Simulation summary

DFT-r2SCAN predicts that ScRh4ZnGa2 (P4/mmm, no. 123) has a resistivity times mean free path along worst axis of 25.0 ×10⁻¹⁶ Ω m².

DFT-r2SCAN gives Nd2Fe15Co2 (R-3m, no. 166) a resistivity times mean free path along worst axis of 18.9 ×10⁻¹⁶ Ω m² and a spin polarisation of current of 67 %.

DFT-r2SCAN predicts that FeGeP6 (C2/m, no. 12) has a resistivity times mean free path along worst axis of 209 ×10⁻¹⁶ Ω m².

DFT-r2SCAN gives Pd8GaAl2 (C2/m, no. 12) a resistivity times mean free path along worst axis of 15.5 ×10⁻¹⁶ Ω m².